Computed values

ordered Cd0.5Zn0.5Se in No. 156, -2.4% (0001) biaxial strain by Stillinger-Weber (force field) => lowest zone-center optical phonon frequency (negative if imaginary) 75.62 cm⁻¹
Zn7CuO8 in No. 123 by MACE-MPA-0 (machine-learned potential) => lowest zone-center optical phonon frequency (negative if imaginary) 101.1 cm⁻¹
perfluoromethane in No. 15 by r²SCAN+D3(BJ) => lowest zone-center optical phonon frequency (negative if imaginary) 34.54 cm⁻¹
ZnBe2S2Se in No. 21 by GGA-PBEsol => lowest zone-center optical phonon frequency (negative if imaginary) 75.26 cm⁻¹, average electronic part of the relative permittivity 7.882, orientationally averaged refractive index in the long-wavelength limit 2.807
C2Cl4N3P in No. 63, at 6 gigapascals by PET-MAD-S 1.6+D3(BJ) (machine-learned potential) => lowest zone-center optical phonon frequency (negative if imaginary) 45.34 cm⁻¹
Na2TiWN4 in No. 82 by MACE-MPA-0 (machine-learned potential) => lowest zone-center optical phonon frequency (negative if imaginary) 120.6 cm⁻¹
LaLuNi4Ga2 in No. 187 by r²SCAN => lowest zone-center optical phonon frequency (negative if imaginary) 51.96 cm⁻¹
SrSc2TiO6 in No. 123 by MACE-MPA-0 (machine-learned potential) => lowest zone-center optical phonon frequency (negative if imaginary) -327.9 cm⁻¹
ordered Cd0.6Hg0.4S0.6Te0.4 in No. 119 by Stillinger-Weber (force field) => lowest zone-center optical phonon frequency (negative if imaginary) 41.46 cm⁻¹
HfMo2 in No. 227 by r²SCAN => lowest zone-center optical phonon frequency (negative if imaginary) 142.7 cm⁻¹
MnGe4Se5 in No. 79 by PET-OMat-S (machine-learned potential) (remark: not the ground state) => lowest zone-center optical phonon frequency (negative if imaginary) 40.28 cm⁻¹
In3Al2As2Sb3 in R3m by GGA-PBEsol => lowest zone-center optical phonon frequency (negative if imaginary) 24.64 cm⁻¹
Fe2Ir2Co2GaSi in No. 115 by GGA-PBEsol => lowest zone-center optical phonon frequency (negative if imaginary) 91.47 cm⁻¹
MgHf2C in R3m by SevenNet-0 (machine-learned potential) => lowest zone-center optical phonon frequency (negative if imaginary) 82.29 cm⁻¹
W4PdGaS8 in No. 216 by GGA-PBEsol => lowest zone-center optical phonon frequency (negative if imaginary) 90.97 cm⁻¹
LaGa2 in No. 191, +2% [1-100] uniaxial strain by SG4 => lowest zone-center optical phonon frequency (negative if imaginary) 65.64 cm⁻¹
Ge2CdS2Te in No. 164 by MACE-MPA-0 (machine-learned potential) => lowest zone-center optical phonon frequency (negative if imaginary) -49.43 cm⁻¹
Ag2UO4 in No. 139 by SevenNet-0 (machine-learned potential) => lowest zone-center optical phonon frequency (negative if imaginary) -30.44 cm⁻¹
RhSnTe in No. 14 by PET-OMat-S (machine-learned potential) => lowest zone-center optical phonon frequency (negative if imaginary) 60.89 cm⁻¹
Mg5RhCu in No. 123 by HSE => lowest zone-center optical phonon frequency (negative if imaginary) 71.37 cm⁻¹
Sr3PbTi2O9 in P-3m1 by GGA-PBEsol => lowest zone-center optical phonon frequency (negative if imaginary) -107.2 cm⁻¹, onset energy of strong light absorption (abs. coeff. 10/μm) 3.181 eV, R at 589 nm 19.93 %, 589 nm refractive index 2.613, imaginary refractive index (589 nm) 0.000, 193 nm refractive index 2.084
Zr2Cr2AlC3 in No. 194 by MACE-MPA-0 (machine-learned potential) => lowest zone-center optical phonon frequency (negative if imaginary) 57.71 cm⁻¹
lanthanum diphosphide in No. 225 by GGA-PBEsol => lowest zone-center optical phonon frequency (negative if imaginary) 188.7 cm⁻¹
Sn4PbSi3 in No. 38 by MACE-MPA-0 (machine-learned potential) => lowest zone-center optical phonon frequency (negative if imaginary) 18.01 cm⁻¹